Computed values

[DD-r²SCAN] cubic Y2O3 in Ia-3, Zr_Y center, yttrium site having 6 oxygen neighbours, mean distance 2.28 Å, excess of spin-up over spin-down worth 0 μB at charge +1 and 1 μB at charge 0, charge +1 relaxed to a metastable form (remark: from an extrapolated curve; such values missed their lab check): lattice relaxation energy in charge state 0, starting from the relaxed structure of charge state +1 = 1.17 eV, Huang–Rhys factor on the q = 0 potential energy surface, starting from the q = +1 structure = 26